optB86b-vdW predicts that rhombohedral Bi2Te3 (space group R-3m) has a net spin moment of 0.00 μB per atom.
r2SCAN gives Er2 O4 Sr1 (space group No. 62) an ε∞ (r2SCAN) of 3.84.